First-principles data

compound  system  functional  remark  result
clean GaN(0001)-2×2 with Ga adatoms, strained by +3.0% in its plane  neutral In atom on Ga's site, 1.11 nm² cell  RPBE//r2SCAN+rVV10  r2SCAN+rVV10 missed its lab check  segregation energy from the fifth atomic layer to an adatom's place (negative if favourable) -1.09 eV; segregation energy from the fifth atomic layer to the top atomic layer (a site that bears an adatom) (negative if favourable) -0.71 eV; segregation energy from the fifth atomic layer to the top atomic layer (a threefold site) (negative if favourable) -0.40 eV; segregation energy, E(atomic layer 3) − E(atomic layer 5) -0.01 eV
clean AlN(0001)-2×2 with Al adatoms  neutral Ga atom on Al's site, 1.00 nm² cell  r2SCAN+rVV10  this method missed its lab check  segregation energy from the fifth atomic layer to an adatom's place (negative if favourable) -2.46 eV; segregation energy from the fifth atomic layer to the top atomic layer (a site that bears an adatom) (negative if favourable) -0.84 eV; segregation energy from the fifth atomic layer to the top atomic layer (a threefold site) (negative if favourable) -0.32 eV; segregation energy from the fifth atomic layer to the third atomic layer (negative if favourable) -0.01 eV
AlN(0001)-(2×2)-Al_ad, clean surface  neutral B atom on Al's site, 1.00 nm² cell  rev-vdW-DF2//r2SCAN+rVV10  r2SCAN+rVV10 missed its lab check  segregation energy from the fifth atomic layer to an adatom's place (negative if favourable) -1.25 eV; segregation energy from the fifth atomic layer to the top atomic layer (a site that bears an adatom) (negative if favourable) -0.60 eV; segregation energy from the fifth atomic layer to the top atomic layer (a threefold site) (negative if favourable) -0.86 eV; segregation energy, E(atomic layer 3) − E(atomic layer 5) -0.12 eV
GaN(0001)-(2×2)-Ga_ad, clean surface  neutral B atom on Ga's site, 1.05 nm² cell  rev-vdW-DF2//r2SCAN+rVV10  r2SCAN+rVV10 missed its lab check  segregation energy from the fifth atomic layer to an adatom's place (negative if favourable) 1.48 eV; segregation energy from the fifth atomic layer to the top atomic layer (a site that bears an adatom) (negative if favourable) -0.59 eV; segregation energy from the fifth atomic layer to the top atomic layer (a threefold site) (negative if favourable) -0.83 eV; segregation energy, E(atomic layer 3) − E(atomic layer 5) -0.14 eV